With r²SCAN, we obtain for the (112̄0) surface of Bi1 Ca2 Sb1 (space group R3m) (d_slab = 7.3 Å) an IP of 3.85 eV.
With r²SCAN, we obtain for the (010) surface of Au1 Cl1 Te2 (space group Cm) (d_slab = 8.0 Å) an IP of 5.84 eV.
Calculations on a sheet of VS2 (space group Cmce) (3 layers) with mBEEF (remark: doubtful) yield an IP of 6.01 eV.
Calculations on the (010) surface of argentic fluoride (space group Pbcn) (d_slab = 5.3 Å) with AM05 yield an IP of 7.38 eV.
Calculations on the (010) surface of Ba1 O3 (space group Aea2) (d_slab = 3.6 Å) with GGA-PBEsol yield an IP of 4.38 eV.
Calculations on the (100) surface of sodium iodate (space group Pnma) (d_slab = 9.6 Å) with GGA-PBEsol yield an IP of 7.06 eV.
With r²SCAN, we obtain for the (010) surface of MgZn2Te3 (space group Cmc21) (11.4 Å film) an IP of 5.51 eV.
With r²SCAN, we obtain for the (110) surface of O5 Ru1 W1 (space group Amm2) (d_slab = 4.0 Å) (remark: doubtful: a missing or small moment may come from starting with too little spin, or none) an IP of 7.02 eV.
Calculations on the (110) surface of Ba1 Cr1 F8 Sr2 (space group P1̄) (d_slab = 3.5 Å) with HISS yield an IP of 7.23 eV.
With r2SCAN+D3(BJ)-ATM, we obtain for an isolated sheet of As1 Sb1 Te3 (space group Pnma) (3-layer slab) an IP of 4.89 eV.
Calculations on the (100) surface of ordered Cd₀.₂Zn₀.₈S (space group Imm2) (d_slab = 7.7 Å) with TM yield an IP of 6.07 eV.
With r2SCAN+D4, we obtain for the (100) surface of ordered In₀.₆Ga₀.₄As₀.₂Sb₀.₈ (space group Imm2) (d_slab = 4.4 Å) an IP of 4.94 eV.
Calculations on a neutral vacant iodine site (site 2 of 4) in a sheet of ordered Zr₀.₅Ti₀.₅I₂ (supercell of 36 atoms) with HISS yield an IP of 4.65 eV.
With HISS, we obtain for the (100) surface of Br5 Ni1 Rb2 (space group I4mm) (d_slab = 7.4 Å) an IP of 7.42 eV.
With EV93, we obtain for the (010) surface of HgZnS2 (space group Pna21) (15.9 Å film) an IP of 5.50 eV.
Calculations on the (010) surface of P1 Ru1 Se1 (space group P2₁/c) (d_slab = 5.9 Å) with rev-vdW-DF2 yield an IP of 5.08 eV.
With SCAN+rVV10, we obtain for the (100) surface of As1 Fr1 Na2 S4 (space group I4̄2m) (d_slab = 3.6 Å) an IP of 5.54 eV.
With r²SCAN, we obtain for the (010) surface of Cd5SSeTe3 (space group Cm) (8.9 Å film) an IP of 5.77 eV.
With HISS, we obtain for the (112̄0) surface of ordered Ga₀.₄Al₀.₆P₀.₂As₀.₈ (space group R3m) (d_slab = 8.0 Å) an IP of 6.03 eV.
Calculations on neutral antisite platinum on the sulfur sublattice (site 1 of 4) in a sheet of Pt3 S8 Sn1 (supercell of 36 atoms) with HSE03+SOC (remark: doubtful) yield an IP of 6.69 eV.
Calculations on the (101) surface of Sr2SbBr (space group I41/amd) (5.8 Å film) with GGA-PBEsol yield an IP of 3.13 eV.
Calculations on a slab cut parallel to the (100) plane of Ag1 Ga1 S4 Zn2 (t_film ≈ 11 Å, surface ∥ parent {110}_tet) with HISS+SOC yield an IP of 7.29 eV.
Calculations on the (010) surface of Cd3 S1 Se2 (space group Cc) (d_slab = 12.7 Å) with OFR2 yield an IP of 5.71 eV.
With HISS, we obtain for the (010) surface of Cu1 Hg1 I1 S1 (space group Pna2₁) (d_slab = 4.2 Å) an IP of 6.58 eV.
With OFR2, we obtain for the (010) surface of Cu2HgSiSeTe3 (space group Cm) (12.8 Å film) (remark: doubtful: the cells may differ in a second way, such as a distortion that only some of them made, so their differences needn't come from the stated change) an IP of 5.14 eV.
With r2SCAN+D3(BJ), we obtain for an isolated sheet of Br1 Po1 Sb1 (space group P3m1) (2-layer slab) (remark: doubtful) an IP of 6.53 eV.
With r2SCAN+D3(BJ)-ATM, we obtain for the (100) surface of ordered BaSe₀.₈Te₀.₂ (space group Immm) (d_slab = 9.4 Å) an IP of 4.14 eV.
Calculations on the (100) surface of ordered Mg₀.₄Cd₀.₆S (space group I4̄m2) (d_slab = 4.1 Å) with r²SCAN yield an IP of 6.39 eV.
With HSE, we obtain for the (110) surface of anhydrous magnesium sulfate (space group I4₁/amd) (d_slab = 7.0 Å) an IP of 9.18 eV.
With SCAN+rVV10, we obtain for the (100) surface of KAuTe2 (space group P4/mbm) (16.1 Å film) an IP of 5.33 eV.
Calculations on a sheet of Sb2STe2 with HSE (remark: doubtful) yield an IP of 5.77 eV.
Calculations on the (100) surface of barium yttrium tantalate (space group I4/m) (d_slab = 8.9 Å) with r2SCAN+D3(BJ)-ATM yield an IP of 5.77 eV.